DFT results

[r²SCAN on HSE06 geometries] wurtzite ZnO in P63mc, Mo on Zn's site, charge +3, spin 1/2, about Cs symmetry, nucleus: Zn with 4 O at 1.90 to 2.20 Å, 3.12 Å from the atom with the most spin, mean of 2 alike: ⁶⁷Zn quadrupolar coupling constant CQ = 40.0 MHz, integrated spin magnetization in the atom's Voronoi volume = 0.007 electrons